DFT results

- LiMgTlO3 [Imm2, orthorhombic]: MVS electron effective mass m* 0.29 m₀